{"formula": "Ca3CdF8", "sg": "Pm-3m", "xc": "HISS+SOC", "energy of mixing from CaF2 and CdF2 in the Fm-3m structure [meV/atom]": 1.485}